Computed values

HSE06 on r2SCAN geometries predicts that an O atom (bonded to 2 In and 1 Ga; 2.97 Å from the defect) at an O vacancy holding one H (charge -1; as H on metal; the missing O was bonded to 1 In and 2 Ga; nearest metals Ga at 1.7 Å, Ga at 1.8 Å, In at 2.4 Å, Zn at 2.8 Å and Zn at 3.2 Å) in amorphous-phase InGaZnO4 (remark: such values missed their lab check; a learned potential made the glass; metals trap two of the electrons, and in HSE06 such forms are almost never as stable as charge +1) has a C_Q (e²qQ/h) of ¹⁷O of 4.63 MHz.